Computed values

r²SCAN gives intermetallic CaLuPd2 (No. 225) a magnetic moment per atom of 0.00 μ_B/atom.